First-principles data

Compound; Symmetry; Case; Theory; Remark; Result
amorphous InGaO_x (In/Ga = 1/5); -; "In atom (bonded to 6 O; 3.96 Å from the defect) at an O vacancy (charge 0; the missing O was bonded to 3 Ga; nearest metals Ga at 1.9 Å, Ga at 2.2 Å, Ga at 2.4 Å, Ga at 2.6 Å and Ga at 3.9 Å)"; LAK on r2SCAN geometries; "such values missed their lab check, which had only other elements; a learned potential made the glass"; quadrupole coupling constant C_Q of ¹¹⁵In -196 MHz
adsorbate-free β-Si₃N₄(101̄0); -; "C atom (in C6H6N; bonded to H and 2 C; one of 4 alike) of reacted aniline (split into C6H6N (on Si) and H (on N)), areal coverage of 0.76 per square nanometer"; PBEsol ΔSCF on r2SCAN+rVV10 geometries; "its lab check passed, but had no case like this; other products may be lower; less sure, as electrons probably drifted into a level that the hole pulls down"; C 1s core-level binding energy (CLBE, from the surface's pre-adsorption vacuum level, aligned to one measured peak) 290.97 eV
α-Ga2O3 (R-3c) with Nb on 3.12% of the Ga sites (1.3×10²¹ cm⁻³); -; periodic array of neutral dopants, at the undoped r2SCAN lattice, no spin-orbit coupling; r²SCAN; "not checked against measurements; dopant states pin the Fermi level, so the carrier count is an estimate"; "mean energy of the 2nd-lowest spin-majority Nb d-like level in the CB above the VB edge 4.85 eV; lower band edge of the next-to-lowest majority-spin Nb d level inside the conduction band, above EV 4.81 eV; top of the second-lowest majority-spin Nb d-derived conduction-band level, measured from the valence band maximum 4.86 eV; occupation of the second-lowest resonant Nb d level in the conduction band, spin-majority channel 0.0 %; Nb projection of the second-lowest majority-spin Nb d-like band in the CB 80 %"
a-InGaZnO (In:Ga:Zn = 1:4:1); -; "O atom (bonded to 1 In and 2 Ga; 3.27 Å from the defect) at an O vacancy (charge 0; the missing O was bonded to 1 In, 1 Ga and 2 Zn; nearest metals Zn at 1.7 Å, In at 1.7 Å, Zn at 1.8 Å, Ga at 2.4 Å and Ga at 3.6 Å)"; r²SCAN; "not checked against measurements; a learned potential made the glass; with the core hole its sign may differ"; "initial-state O 1s binding energy relative to the average for oxygen in the defect-free film 0.06 eV; initial-state O 1s core-level binding energy shift relative to the same atom in the defect-free structure -0.06 eV"
added argon atom in amorphous TiSi; -; ensemble average over cells, tunneling effects ignored; r2SCAN + harmonic transition-state theory; "not checked against measurements; a site's energy may be too low, if the glass itself settled; a most stable site has a host atom moved to another place, and a lower one may have been missed; the chain of hops may not join up in DFT; for H in metallic glasses such barriers are mostly above the measured ones; a learned potential made the glass; may be off by several orders of magnitude"; "common logarithm of the diffusion coefficient D (m² s⁻¹) at 25 °C -61.5; common logarithm of the diffusion coefficient D (m² s⁻¹) at 100 °C -50.6; common logarithm of the diffusion coefficient D (m² s⁻¹) at 400 °C -31.3"
m-HfO₂; -; niobium incorporated on the hafnium sublattice complexed with yttrium incorporated on the hafnium sublattice, charge state 0; r²SCAN; such values missed their lab check; "oxygen 1s initial-state core-level shift (CLS) in binding energy with respect to the pristine crystal, for the one atom with the lower value among 2 inequivalent types 3.0 Å from the center of the defect -0.11 eV; O 1s BE(defective) − BE(pristine), initial state only, single atom, higher-valued of 2 kinds of site at 3.0 Å from the defect centre 0.29 eV; O 1s initial-state CLS (binding-energy scale, perfect-crystal reference) of one atom at a distance of 3.3 Å from the defect centre -0.28 eV; oxygen 1s initial-state core-level shift (CLS) in binding energy with respect to the pristine crystal, for the one atom with the lower value among 2 inequivalent types 3.8 Å from the center of the defect -0.23 eV; O 1s BE(defective) − BE(pristine), initial state only, single atom, higher-valued of 2 kinds of site at 3.8 Å from the defect centre 0.23 eV; O 1s initial-state CLS (binding-energy scale, perfect-crystal reference) of one atom at a distance of 4.0 Å from the defect centre 0.34 eV"
c-BN; -; beryllium incorporated on the boron sublattice complexed with a boron vacancy defect, ground-state configuration in each charge state; DD-r2SCAN; "the pair may not be bound; not checked against measurements"; "E(−/2−) - E_VBM 3.15 eV; ∂(ε(-1/-2) − E_VBM)/∂P 5 meV/GPa; pressure coefficient of the (-1/-2) transition level relative to the conduction band, as depth below the CBM -1 meV/GPa"
amorphous InGaO_x (In/Ga = 3/1); -; "O atom (of a hydroxyl; neighbours In at 2.19 Å (which has 5 O), In at 2.21 Å (6 O); H at 0.972 Å; 0.97 Å from the defect) at interstitial H (charge +1; as a hydroxyl; nearest metals In at 2.4 Å, In at 2.6 Å, Ga at 2.8 Å, In at 2.8 Å and In at 3.0 Å)"; r2SCAN with half a core hole; "such values missed their lab check; a learned potential made the glass; includes a lasting rearrangement of the glass"; "shift in the O K-edge absorption threshold with respect to the same atom without the defect 2.31 eV; O K-edge XAS spectral centroid relative to that of the same atom in the absence of the defect 1.22 eV"
4H-SiC; P63mc; C on Si's site next to F on C's site, 4H polytype, charge 0, spin 1/2, on the hexagonal site of Si and the quasi-cubic site of C, about Cs symmetry, nucleus: Si with 4 C at 1.88 to 1.91 Å, 2.8 Å from the atom with the most spin, mean of 2 alike; PBEsol on HSE06 geometries; -; ∫(ρ↑ − ρ↓) dV over the atom's Voronoi cell 0.013 electrons
α-quartz SiO2(10-10) with 7.6 vicinal silanols per nm²; -; band of the antisymmetric Si-O stretch of O bonded to two Si (one mode per cell) at the reacting site after the step O-H* + SiMe3(NMe2) → O-SiMe3* + HNMe2, 1.3 nm² cell; HSE06-D3(BJ); the product may have lower forms; mean bond distance of the stretching bonds 1.639 angstrom
otherwise clean InAs(001)-β2(2×4); -; "reaction H2(g) + Cl* → H* + HCl(g) (exchange with a surface group; the molecule's H atom bonds to the surface group's Cl atom, and the rest of the molecule stays on the surface) at a surface In atom at the trench's edge, a neighbouring As bears H, 2.96 nm² cell"; r2SCAN+rVV10; -; "transition-state interatomic distance of the H–Cl bond made in the reaction 1.54 angstrom; TS bond length of the H–H bond that is cleaved 1.02 angstrom; TS bond length of the In–Cl bond that is cleaved 3.68 angstrom; lower bound on the size of the imaginary frequency along the reaction coordinate at the TS 129 1/cm"
amorphous InGaZnO₄ with an amorphous SiO₂ overlayer (model #2); -; "O vacancy with added 2 F (charge 0; 1.8 Å into the amorphous SiO2 from the interface; nearest its centre are F at 1.0 Å, Si at 1.6 Å and F at 1.8 Å) in a stack"; PBEsol on HSE06 geometries; "atoms' shifts narrowly missed their lab check; one small model of the interface"; "initial-state O 1s BE with the defect minus that without it, for one atom 3.5 Å from the defect center -0.02 eV; initial-state O 1s BE with the defect minus that without it, for one atom 3.6 Å from the defect center 0.04 eV; defect-induced O 1s core-level binding energy shift (initial-state approximation, single atom at 3.8 Å from the defect centre, 3rd highest in value of 3 groups there) -0.42 eV; defect-induced initial-state O 1s binding-energy shift for one atom 3.8 Å from the defect center (2nd highest value among 3 site types at that distance) -0.03 eV; defect-induced O 1s XPS binding energy shift in the initial-state approximation for the one atom of the highest-valued of 3 types located 3.8 Å from the center of the defect 0.55 eV; initial-state In 3d BE with the defect minus that without it, for one atom 4.4 Å from the defect center 0.28 eV"
amorphous GaZnO_x (Ga/Zn = 5/1); -; "O atom (bonded to 1 Ga and 3 Zn; 3.99 Å from the defect) at interstitial H (charge -1; as a hydroxyl; nearest metals Ga at 2.3 Å, Ga at 2.4 Å, Ga at 2.6 Å, Ga at 2.7 Å and Zn at 3.1 Å)"; r²SCAN; "such values missed their lab check; a learned potential made the glass; metals trap two of the electrons"; "¹⁷O NMR quadrupolar coupling parameter C_Q 2.41 MHz; ηQ 0.71"
Ti(N(CH3)2)2Cl2 adsorbed on Si-terminated C54-TiSi2(111) precovered with 8.8 Si per nm²; -; 1.82 nm² cell; r2SCAN+rVV10//rev-vdW-DF2; "the same calculation in rev-vdW-DF2 missed its lab check on clean surfaces; the search may have missed a lower arrangement of the layer; the clean surface's cell may differ in width; it binds differently on the clean surface"; adsorption energy relative to that on the clean surface (positive = destabilized) 0.98 eV
NiSi; Pnma; P migration by the interstitial mechanism, at rest P takes a site of Si and pushes that atom out, at the highest saddle for diffusion along [010], P next to 4 Si and 6 Ni; r²SCAN; -; "net Bader charge of phosphorus -1.36 e; P Bader volume 13.9 Å^3"
AlN(0001), with three F for every four top Al atoms; -; "surface Al atom (bonded to 3 N, and to Cl of the adsorbate; 1.7 Å below the adsorbate-free surface's top heavy atom) beside intact adsorbed HCl, coverage 1.00 per nm²"; PBEsol ΔSCF on r2SCAN+rVV10 geometries; "its lab check passed, but had no case like this; the slab has an unscreened polarization field; the slab's own field lowers the top's lines by roughly 0.55 eV against the substrate's; its calibration, in a metal, may not carry over; at best metastable, as a reacted form is lower; a bond of the surface opens"; Al 2p3/2 core-level binding energy (CLBE, from the surface's pre-adsorption vacuum level, aligned to one measured peak) 80.28 eV
dissociation of SiHCl₃* into SiHCl₂* and Cl* on the Si-terminated (112) surface of tetragonal MoSi₂ precovered with 8.1 Cl atoms/nm²; -; surface cell area 1.24 nm²; rev-vdW-DF2; "this method missed its lab check on clean surfaces' barriers; the surface itself rearranges; the layer has a lower arrangement that the search missed; the layer rearranges into a higher form than its reference, and a lower one may exist; may include a further rebuilding of the surface"; Ea from the adsorbed reactant 2.72 eV
gaseous InCl2(AsH3); -; name: (arsine)dichloroindium; G0W0@ωB97X-D3(BJ)//ωB97X-D3(BJ); not checked against measurements; "ionization energy of occupied level 13, counted from the highest, degenerate levels grouped 22.1 eV; ionization energy of occupied level 14, counted from the highest, degenerate levels grouped 23.5 eV; ionization energy of occupied level 15, counted from the highest, degenerate levels grouped 23.9 eV; ionization energy of occupied level 16, counted from the highest, degenerate levels grouped 25.0 eV; ionization energy of occupied level 17, counted from the highest, degenerate levels grouped 25.0 eV; ionization energy of occupied level 18, counted from the highest, degenerate levels grouped 25.2 eV"
La-doped HfO₂/SiO₂ gate stack on Si(001); -; "O atom (bonded to 2 Si at 1.64 Å with an angle of 142°; 2.1 Å from the defect's centre; at the Si/SiO2 interface at the channel's lower face) at a Si dangling bond (backed by two Si and one O) with added Cl (charge 0; 0.4 Å into the amorphous SiO2 from the Si/SiO2 interface at the channel's lower face) in a stack"; r2SCAN ΔSCF on HSE06 geometries; "atoms' shifts narrowly missed their lab check; one small model of the interface"; defect-induced shift in the O 1s binding energy of the same atom 0.06 eV
amorphous InZnO_x (In/Zn = 1/5); -; "Zn atom (bonded to 4 O; 3.84 Å from the defect) at interstitial H (charge -1; as a hydroxyl; nearest metals Zn at 2.4 Å, Zn at 2.6 Å, Zn at 2.7 Å, Zn at 2.9 Å and Zn at 3.0 Å)"; r²SCAN; "such values missed their lab check; a learned potential made the glass; it may ionize in a larger cell; metals trap two of the electrons, and in HSE06 such forms are almost never as stable as charge +1"; "⁶⁷Zn C_Q -21.1 MHz; ηQ 0.87"
amorphous GaZnO_x (Ga/Zn = 1/1); -; "O atom (bonded to 1 Ga and 3 Zn; 2.69 Å from the defect) at interstitial H (charge -1; as H on metal; nearest metals Zn at 1.7 Å, Zn at 1.7 Å, Ga at 3.1 Å, Ga at 3.2 Å and Ga at 3.4 Å)"; r²SCAN; "such values missed their lab check; a learned potential made the glass; usually not the lowest form at this charge"; "¹⁷O NMR quadrupolar coupling parameter C_Q 3.15 MHz; ηQ 0.78"
RuTi; Pm-3m; dissolved Mg, rich limits set by the pure elements or spontaneous vacancies, ignoring other compounds; RPBE on r2SCAN geometries; "the same calculation in r2SCAN missed its lab check; may not be converged with the cell's size; this route is in doubt"; "Q (V_Ti mechanism, equilibrium, Ru-rich, from the most stable site) 4.60 eV; activation energy for Ti-vacancy-mediated diffusion at equilibrium under Ti-rich conditions, referenced to the most stable site 6.37 eV"
baddeleyite (ZrO₂); -; ruthenium incorporated on the zirconium sublattice, charge 0, spin 1, about C1 symmetry, nucleus: O with 3 Zr at 2.07 to 2.15 Å, 2.8 Å from the atom with the most spin; HSE06; -; "¹⁷O principal hyperfine coupling constant (smallest in magnitude) -3.37 MHz; intermediate-magnitude principal value of the ¹⁷O hyperfine tensor -3.44 MHz; ¹⁷O A-tensor eigenvalue of largest magnitude -9.93 MHz; core-polarization contribution to the ¹⁷O isotropic hyperfine coupling constant 1.44 MHz"
H_i in a-SnO₂; -; 156-atom supercell, sample 5; HISS + transition-state theory with r2SCAN prefactors; "a learned potential made the glass; the activation energy is too high, to judge by measurements on In-Ga-Zn oxides"; "activation energy of the defect's diffusivity at charge +1, 100 to 400 °C 1.21 eV; log10 D0 (cm²/s), q = +1, 100–400 °C -1.2"
solid Gd(C13H28N3)3 (C13H28N3 has SMILES CC(C)N=C([N-]C(C)C)N(C(C)C)C(C)C); -; molecular crystal, P21/c symmetry, primitive-cell Z = 4, hypothetical structure with the Ce analogue as template; r2SCAN-D4//rev-vdW-DF2; the same calculation in rev-vdW-DF2 missed its lab check on differences between like compounds; "static sublimation energy without vibrational contributions 147.0 kJ mol⁻¹; molar enthalpy of sublimation at T = 298 K, taken as the electronic sublimation energy minus 2RT 142.0 kJ mol⁻¹; D4 dispersion contribution to the static sublimation energy 122.4 kJ mol⁻¹"
bare Au(111) surface; -; ordered monolayer of the carboxylic acid C7HF5O2 (R-COOH → RCOO* + ½ H2, R = pentafluorophenyl), 3.43 molecules/nm², 2 per cell; rev-vdW-DF2; without the herringbone reconstruction; "average number of bonds formed with the substrate 2 per molecule; mean molecule–substrate oxygen–gold bond distance 2.23 angstrom"
the reaction Al(CH3)2* → Al(CH3)* + CH3* on Al/Cu-terminated η2-CuAl(001) (axes b < c < a); -; -; harmonic transition-state theory on rev-vdW-DF2; this method missed its lab check on barriers; "lg(k_fwd/s⁻¹) at 200 °C 9.5; lg(k_fwd/s⁻¹) at 300 °C 10.2; lg(k_fwd/s⁻¹) at 400 °C 10.7; log10 of the reverse rate coefficient in s⁻¹ per surface site at 300 °C, for unit coverages of the reacting species 7.5"
amorphous GeSe; -; reaction Ge-Ge + H2O → Ge-OH + H-Ge of one molecule with one Ge-Ge bond, at one 2.5 Å bond picked as typical, with the attacked Ge bonded to 2 Se and 2 Ge, and the leaving Ge to 2 Se and 2 Ge at angles of 92°, 99° and 144° to the bond; rev-vdW-DF2 on r2SCAN+rVV10 geometries; "not checked against measurements; a learned potential made the glass"; pre-reactive complex energy relative to the separated reactants (free molecule and empty glass) -0.51 eV
F penetration into Mo(100); -; 10.1 fluorine adatoms per square nanometer (8 per cell), all left on the surface but the most weakly bound, which moves from its best buried site no deeper than 2.15 Å to its best site 2.15 to 4.3 Å deep; r2SCAN+rVV10 on rescaled rev-vdW-DF2 geometries; "not checked against measurements; not the effective barrier, as the route passes a lower minimum that would trap the atom"; ETS − EIS without zero-point energy 1.27 eV
Ti₂N; P4₂/mnm; Ar trapped at a vacancy of N, 6-fold Ti-coordinated Ar, E_f(V_N) included, relative to Ar(g) and removed N in its elemental phase; r2SCAN+rVV10 on rescaled r2SCAN geometries; not checked against measurements; "E_sol (no ZPE) 11.44 eV; solution energy including r2SCAN zero-point energy 11.50 eV"
amorphous-phase GeSe₂; -; one NH3 molecule, at the bottleneck of one simulation cell, centered 2.56 Å from the nearest atom of the unperturbed glass, shortest guest–host contact H···Se 2.45 Å; r2SCAN+rVV10; "not checked against measurements; a learned potential made the glass; a lower path may be missing"; "permeation barrier (highest point on the lowest-barrier path through the glass, relative to the free gas) 0.16 eV; diffusion barrier (highest point on the lowest-barrier path through the glass, relative to the lowest-energy site) 0.78 eV; ΔZPE (permeation barrier) 0.08 eV"
short-circuited Ru/wz-Al₀.₆₇Sc₀.₃₃N/Ru heterostructure with all layers (0001)-oriented; -; 8 cation planes thick, ordered alloy with zigzag chains of the rarer cation, hcp Ru strained to fit the film, abrupt single-domain model, with 1/3 N added for each outermost cation at its top interface, polarized toward the top interface; LDA on r2SCAN+rVV10 geometries; not checked against measurements; ΔΦBn (top interface, vs. stoichiometric interface) 0.14 eV